When V$_{2}$BiYO$_{8}$ (space group I$\bar{4}$m2) is calculated with HSEsol (remark: doubtful: it includes the strain energy of another functional's geometry), the energy of mixing ΔE$_{mix}$ (reference states: BiVO$_{4}$ and YVO$_{4}$, both in space group I41/amd) is 5.366 meV/atom.